First-principles data

With HSE, we obtain for H on O's site in Pb2ZrTiO6 in R3m (on the 9b site with 1 Ti + 1 Zr neighbours at a mean 2.05 Å) (remark: this method missed its lab check on levels) a zero-phonon energy for hole capture at a centre of charge 0 of 3.06 eV, a Franck–Condon relaxation energy on hole trapping by the 0 charge state of 1.03 eV, a mean phonon energy Eph for capture of a hole by the 0 charge state of 79 meV, a ΔEb (classical, nonradiative hole capture, q = 0) of 1.01 eV, an emission peak energy for radiative hole capture in charge state 0 of 2.03 eV and a 300 K emission peak width (FWHM) for capture of a VBM hole by the 0 charge state of 0.70 eV.